We ran revTPSS on a (010)-oriented monoclinic Cs2HOCl surface (space group P2_1/m, monoclinic) (9.3 Å slab) (remark: doubtful: it includes the strain energy of another functional's geometry) and found that its surface energy is 0.13 J/m^2.
When a (101)-oriented tetragonal MgB2S4 surface (space group I4/m, tetragonal) (12.3 Å slab) is calculated with r2SCAN+D3(BJ)-ATM, the surface energy is 0.40 J/m^2.
When the (11-20) surface of V4AgGaC2 (space group P-6m2) (4.3 Å film) is calculated with GGA-PBEsol, the surface energy is 2.72 J/m^2.
We ran HSE on a (110)-oriented cubic LiScIrSb surface (space group F-43m, cubic) (9.0 Å slab) (remark: doubtful: it includes the strain energy of another functional's geometry) and found that its surface energy is 1.21 J/m^2.
We ran GGA-PBEsol on the (010) surface of RbNbS3 (space group Cmc21) (18.2 Å film) and found that its surface energy is 0.13 J/m^2.
We ran N12 on a (010)-oriented orthorhombic Pd4Ni2Ge2Si surface (space group Amm2, orthorhombic) (5.4 Å slab) (remark: doubtful: it includes the strain energy of another functional's geometry) and found that its surface energy is 1.77 J/m^2.
When a (11-20)-oriented rhombohedral GeSi3C surface (space group R-3m, rhombohedral) (5.4 Å slab) is calculated with HISS (remark: doubtful: it includes the strain energy of another functional's geometry), the surface energy is 1.21 J/m^2.
We ran r²SCAN on a (11-20)-oriented rhombohedral MgHg3ZnTe5 surface (space group R3m, rhombohedral) (9.1 Å slab) and found that its surface energy is 0.19 J/m^2.
When a (100)-oriented monoclinic IrIn surface (space group C2/m, monoclinic) (6.5 Å slab) is calculated with GGA-PBEsol (remark: doubtful: the cells may differ in a second way, such as a distortion that only some of them made, so their differences needn't come from the stated change), the surface energy is 1.11 J/m^2.
We ran TM on a (001)-oriented orthorhombic TiTa5W6 surface (space group Immm, orthorhombic) (20.3 Å slab) (remark: doubtful: it includes the strain energy of another functional's geometry) and found that its surface energy is 3.34 J/m^2.
We ran MACE-MPA-0 (machine-learned potential) on a (11-20)-oriented rhombohedral CoAgCu5 surface (space group R3m, rhombohedral) (5.2 Å slab) and found that its surface energy is 1.31 J/m^2.
We ran PET-OMat-S (machine-learned potential) on a (10-10)-oriented trigonal Y3IrAg2 surface (space group P-3m1, trigonal) (12.8 Å slab) and found that its surface energy is 0.92 J/m^2.
When a (0001)-oriented hexagonal IrZn2Ge surface (space group P6_3/mmc, hexagonal) (12.3 Å slab) is calculated with HSE (remark: doubtful: it includes the strain energy of another functional's geometry), the surface energy is 1.15 J/m^2.
When a (010)-oriented monoclinic TiTaAl2C4 surface (space group C2/m, monoclinic) (4.6 Å slab) is calculated with PET-OMat-S (machine-learned potential), the surface energy is 2.61 J/m^2.
When a (001)-oriented cubic EuPtGe surface (space group P2_13, cubic) (12.9 Å slab) is calculated with HSE (remark: doubtful: it includes the strain energy of another functional's geometry), the surface energy is 1.16 J/m^2.
When the (100) surface of V3Si2 (space group P4/mbm) (12.6 Å film) is calculated with r²SCAN, the surface energy is 2.76 J/m^2.